DFT results

Calculations on a Mg_Ga-B_Ga pair in GaN (in its lowest form at each charge) with r²SCAN (remark: not checked against measurements) yield a lowest principal value of the elastic dipole (positive if it expands the crystal) (charge -1, Fermi level at the valence band top) of -14.3 eV, a middle principal value of the elastic dipole (positive if it expands the crystal) (charge -1, Fermi level at the valence band top) of -12.1 eV and a highest principal value of the elastic dipole (positive if it expands the crystal) (charge -1, Fermi level at the valence band top) of -11.5 eV.

With r²SCAN, we obtain for Hf on Al's site next to a vacancy of O in α-Al2O3 (R-3c) (in its lowest form at each charge) (remark: not checked against measurements) a lowest principal value of the elastic dipole (positive if it expands the crystal) (charge +1, Fermi level at the valence band top) of 7.7 eV, a middle principal value of the elastic dipole (positive if it expands the crystal) (charge +1, Fermi level at the valence band top) of 9.3 eV and a highest principal value of the elastic dipole (positive if it expands the crystal) (charge +1, Fermi level at the valence band top) of 13.5 eV.

With r²SCAN, we obtain for a P_Si-B_Si pair in zircon-type HfSiO4 (in its lowest form at each charge) (remark: not checked against measurements) a lowest principal value of the elastic dipole (positive if it expands the crystal) (charge 0) of -20.0 eV, a middle principal value of the elastic dipole (positive if it expands the crystal) (charge 0) of -10.6 eV and a highest principal value of the elastic dipole (positive if it expands the crystal) (charge 0) of -10.3 eV.

Calculations on the Tc_Ge defect in Ge (in its lowest form at each charge) with HSE06 yield a lowest principal value of the elastic dipole (positive if it expands the crystal) (charge 0) of -0.5 eV, a middle principal value of the elastic dipole (positive if it expands the crystal) (charge 0) of -0.5 eV and a highest principal value of the elastic dipole (positive if it expands the crystal) (charge 0) of 0.3 eV.

With r²SCAN, we obtain for Be on B's site next to Si on B's site in cubic BAs (F-43m) (in its lowest form at each charge) (remark: not checked against measurements) a lowest principal value of the elastic dipole (positive if it expands the crystal) (charge 0) of 16.0 eV, a middle principal value of the elastic dipole (positive if it expands the crystal) (charge 0) of 17.2 eV and a highest principal value of the elastic dipole (positive if it expands the crystal) (charge 0) of 17.4 eV.

With DD-r²SCAN, we obtain for Y on Hf's site next to interstitial H in HfZrO4 (Pc) (an ordered alloy, in its lowest form at each charge) (remark: not checked against measurements) a lowest principal value of the elastic dipole (positive if it expands the crystal) (charge 0) of 8.5 eV, a middle principal value of the elastic dipole (positive if it expands the crystal) (charge 0) of 11.8 eV and a highest principal value of the elastic dipole (positive if it expands the crystal) (charge 0) of 13.9 eV.

Calculations on a Li_Mg-Ga_Mg pair in MgO (in its lowest form at each charge) with r²SCAN (remark: not checked against measurements) yield a lowest principal value of the elastic dipole (positive if it expands the crystal) (charge 0) of -2.7 eV, a middle principal value of the elastic dipole (positive if it expands the crystal) (charge 0) of -1.9 eV and a highest principal value of the elastic dipole (positive if it expands the crystal) (charge 0) of -1.8 eV.

Calculations on a Ga_As-Cu_Ga pair in GaAs (in its lowest form at each charge) with r²SCAN yield a lowest principal value of the elastic dipole (positive if it expands the crystal) (charge -2, Fermi level at the valence band top) of -9.1 eV, a middle principal value of the elastic dipole (positive if it expands the crystal) (charge -2, Fermi level at the valence band top) of 4.1 eV and a highest principal value of the elastic dipole (positive if it expands the crystal) (charge -2, Fermi level at the valence band top) of 4.1 eV.

With r²SCAN, we obtain for a S_O-N_O pair in ZnO (in its lowest form at each charge) (remark: not checked against measurements) a lowest principal value of the elastic dipole (positive if it expands the crystal) (charge +1, Fermi level at the valence band top) of 5.4 eV, a middle principal value of the elastic dipole (positive if it expands the crystal) (charge +1, Fermi level at the valence band top) of 17.2 eV and a highest principal value of the elastic dipole (positive if it expands the crystal) (charge +1, Fermi level at the valence band top) of 17.9 eV.

With HSE06, we obtain for a N_i-As_Si pair in 4H-SiC (P63mc) (in its lowest form at each charge) (remark: not checked against measurements) a lowest principal value of the elastic dipole (positive if it expands the crystal) (charge 0) of 4.4 eV, a middle principal value of the elastic dipole (positive if it expands the crystal) (charge 0) of 12.5 eV and a highest principal value of the elastic dipole (positive if it expands the crystal) (charge 0) of 34.9 eV.

Calculations on the B_i defect in wurtzite BeO (in the lowest form on its migration path) with r²SCAN (remark: depends on the cell's size; not checked against measurements) yield a lowest principal value of the elastic dipole (positive if it expands the crystal) (charge +3, Fermi level at the valence band top) of 0.1 eV, a middle principal value of the elastic dipole (positive if it expands the crystal) (charge +3, Fermi level at the valence band top) of 4.2 eV and a highest principal value of the elastic dipole (positive if it expands the crystal) (charge +3, Fermi level at the valence band top) of 22.1 eV.

Calculations on interstitial Si in rhombohedral LaAlO3 (R-3c) (in the lowest form on its migration path) with HSE06 (remark: rough, as the host's stress is far from linear; depends on the cell's size; a rival form or path lies close; not checked against measurements) yield a lowest principal value of the elastic dipole (positive if it expands the crystal) (charge 0) of 22.3 eV, a middle principal value of the elastic dipole (positive if it expands the crystal) (charge 0) of 28.6 eV and a highest principal value of the elastic dipole (positive if it expands the crystal) (charge 0) of 36.7 eV.

With HSE06, we obtain for a Cl_O-Be_Ga pair in beta-Ga2O3 (C2/m) (in its lowest form at each charge) (remark: the spin is unsure; not checked against measurements) a lowest principal value of the elastic dipole (positive if it expands the crystal) (charge +2, Fermi level at the valence band top) of -5.6 eV, a middle principal value of the elastic dipole (positive if it expands the crystal) (charge +2, Fermi level at the valence band top) of 4.8 eV and a highest principal value of the elastic dipole (positive if it expands the crystal) (charge +2, Fermi level at the valence band top) of 15.5 eV.

Calculations on a La_Hf-F_O pair in HfO2 (Pca21) (in its lowest form at each charge) with HSE06 (remark: not checked against measurements) yield a lowest principal value of the elastic dipole (positive if it expands the crystal) (charge -2, Fermi level at the valence band top) of 15.9 eV, a middle principal value of the elastic dipole (positive if it expands the crystal) (charge -2, Fermi level at the valence band top) of 19.2 eV and a highest principal value of the elastic dipole (positive if it expands the crystal) (charge -2, Fermi level at the valence band top) of 32.8 eV.

Calculations on a Vac_Pt-Ge_Pt pair in Pt (in the lowest form on its migration path) with PBEsol (remark: this method missed its lab check) yield a lowest principal value of the elastic dipole (positive if it expands the crystal) of -13.7 eV, a middle principal value of the elastic dipole (positive if it expands the crystal) of -13.1 eV and a highest principal value of the elastic dipole (positive if it expands the crystal) of -11.3 eV.

Calculations on a Li_i-C_O pair in α-quartz SiO2 (P3221) (in its lowest form at each charge) with HSE06 (remark: not checked against measurements) yield a lowest principal value of the elastic dipole (positive if it expands the crystal) (charge -1, Fermi level at the valence band top) of -3.2 eV, a middle principal value of the elastic dipole (positive if it expands the crystal) (charge -1, Fermi level at the valence band top) of 3.9 eV and a highest principal value of the elastic dipole (positive if it expands the crystal) (charge -1, Fermi level at the valence band top) of 6.1 eV.

Calculations on Os on Sn's site in rutile SnO2 (P42/mnm) (in its lowest form at each charge) with HSE06 (remark: the supercell may bias an open shell's anisotropy; not checked against measurements) yield a lowest principal value of the elastic dipole (positive if it expands the crystal) (charge 0) of -5.4 eV, a middle principal value of the elastic dipole (positive if it expands the crystal) (charge 0) of -4.8 eV and a highest principal value of the elastic dipole (positive if it expands the crystal) (charge 0) of -2.3 eV.

With HSE06, we obtain for a Ge_Y-Al_Y pair in bixbyite Y2O3 (in its lowest form at each charge) (remark: not checked against measurements) a lowest principal value of the elastic dipole (positive if it expands the crystal) (charge -1, Fermi level at the valence band top) of -9.7 eV, a middle principal value of the elastic dipole (positive if it expands the crystal) (charge -1, Fermi level at the valence band top) of -6.2 eV and a highest principal value of the elastic dipole (positive if it expands the crystal) (charge -1, Fermi level at the valence band top) of -3.5 eV.

Calculations on the Ni_i defect in cuprite (Cu2O) (in the lowest form on its migration path) with HSE06 (remark: a rival form or path lies close; the supercell may bias an open shell's anisotropy; not checked against measurements) yield a lowest principal value of the elastic dipole (positive if it expands the crystal) (charge +1, Fermi level at the valence band top) of 7.8 eV, a middle principal value of the elastic dipole (positive if it expands the crystal) (charge +1, Fermi level at the valence band top) of 8.1 eV and a highest principal value of the elastic dipole (positive if it expands the crystal) (charge +1, Fermi level at the valence band top) of 8.3 eV.

Calculations on the Pd_i defect in sinoite (Si2N2O) (in the lowest form on its migration path) with PBEsol (remark: a rival form or path lies close; the supercell may bias an open shell's anisotropy; not checked against measurements) yield a lowest principal value of the elastic dipole (positive if it expands the crystal) (charge +1, Fermi level at the valence band top) of -4.6 eV, a middle principal value of the elastic dipole (positive if it expands the crystal) (charge +1, Fermi level at the valence band top) of -0.9 eV and a highest principal value of the elastic dipole (positive if it expands the crystal) (charge +1, Fermi level at the valence band top) of 1.3 eV.

Calculations on a C_i-Sb_Si pair in Si (in its lowest form at each charge) with HSE06 yield a lowest principal value of the elastic dipole (positive if it expands the crystal) (charge 0) of 2.3 eV, a middle principal value of the elastic dipole (positive if it expands the crystal) (charge 0) of 9.6 eV and a highest principal value of the elastic dipole (positive if it expands the crystal) (charge 0) of 22.0 eV.

With HSE06, we obtain for a Sc_Al-O_N pair in AlN (in its lowest form at each charge) (remark: not checked against measurements) a lowest principal value of the elastic dipole (positive if it expands the crystal) (charge 0) of 7.7 eV, a middle principal value of the elastic dipole (positive if it expands the crystal) (charge 0) of 10.4 eV and a highest principal value of the elastic dipole (positive if it expands the crystal) (charge 0) of 12.2 eV.

With HSE06, we obtain for the Be_i defect in anatase TiO2 (in the lowest form on its migration path) (remark: not checked against measurements) a lowest principal value of the elastic dipole (positive if it expands the crystal) (charge +2, Fermi level at the valence band top) of 3.9 eV, a middle principal value of the elastic dipole (positive if it expands the crystal) (charge +2, Fermi level at the valence band top) of 3.9 eV and a highest principal value of the elastic dipole (positive if it expands the crystal) (charge +2, Fermi level at the valence band top) of 6.8 eV.